Calculated properties

Task: estimate the GGA-PBE result for an atomically thin sheet of PtSe2 (both in-plane lattice constants changed by +1.5%).
Answer: ionization energy 5.70 eV

Task: estimate the LAK result for GeSi2Sb4 in P21/m.
Answer: electronic density of states near the Fermi level (within about 0.4 eV) 0.303 states/eV per atom

Q: What does GGA-PBE give for cubic MoC?
A: The electronic density of states near the Fermi level (within about 0.2 eV) is 0.648 states/eV per atom, the ⟨v_F⟩ is 5.718 10⁵ m/s, the VRH shear modulus G is 160.5 GPa, the Young's modulus (Voigt–Reuss–Hill average) is 415.1 GPa, the C11 is 668.2 GPa and the C12 is 168.4 GPa.

Q: What does LDA give for Fe3N4 in #227 (at the lattice parameters of Fe3O4)?
A: The electronic density of states near the Fermi level (within about 0.4 eV) is 0.757 states/eV per atom, the near-E_F spin polarization is -22.75 % and the maximum site-projected spin moment is 2.219 Bohr magnetons.

Task: estimate the r²SCAN+D3(BJ) result for Mo4S3Se4Te in Cm (+0.8% uniaxial strain along [010]).
Answer: volume 20.2 Å³/atom

Task: estimate the HSE06@PBE result for Ga2AlP3 in #9.
Answer: theoretical bandgap 2.28 eV

Q: What does PBE+U give for EuPdCd in #62?
A: The maximum site-projected spin moment is 6.740 Bohr magnetons.

Task: estimate the rev-vdW-DF2 result for rock-salt GaTe in Fm-3m.
Answer: D_calc 6.433 g/cm³, mean nearest-neighbour (NN) spacing 2.942 Å, lattice parameter a 5.884 Å and minimum distance from Ga to any other atom 2.942 Å
Experimentally, GaTe (monoclinic, C2/m) has a density of 5.44 g/cm³.

Task: estimate the GGA-PBEsol result for CuAl2-type Zr2Ni (ε_biax = +3% in the (001) plane).
Answer: electronic density of states near the Fermi level (within about 0.2 eV) 1.212 states/eV per atom

Q: What does GGA-PBEsol give for MgHgZn3S5 in #160?
A: The enthalpy of formation is -0.78 eV/atom.

Task: estimate the rigid-ion Morse (force field) result for BaTiO3 in #63 (pressurized to 4 GPa).
Answer: compression modulus 152 GPa
Experiment gives BaTiO3 (P4mm) at ambient pressure a bulk modulus of 174 GPa.

Task: estimate the HSE06 result for InGaAsSb in #6 (remark: doubtful: it includes the strain energy of another functional's geometry).
Answer: energy relative to the Pmm2 ordering -0.566 meV/atom